{"compound": "silver tin telluride (AgSnTe2)", "space_group": "P4/mmm", "system": "(111) surface", "method": "r2SCAN+rVV10", "remark": "perhaps lowered by a distortion", "surface energy σ [J/m²]": 0.4}
{"compound": "TlAlSiO4", "space_group": "Pnma", "method": "r²SCAN", "net magnetic moment μ [Bohr magnetons per atom]": 0.0}